Computed values

compound & system & theory & remark & W 4f7/2 binding energy (referenced to the Fermi level, calibrated to one measured line) [eV] & W 4f7/2 CLS relative to the substrate component [eV] \\
\hline
clean W(110) & surface W atom (bonded to 10 W, and to 2 C and W of the adsorbate; level with the adsorbate-free surface's top heavy atom) beside the adsorbed product of the step W(CO)5* → W(CO)4* + CO* (earlier: W(CO)6 dissociates at its bond to CO), coverage 0.88 × 10¹⁴ cm⁻² & RPBE ΔSCF on r2SCAN+rVV10 geometries & its lab check passed, but had no case like this; the product may have lower forms & 31.23 & -0.16 \\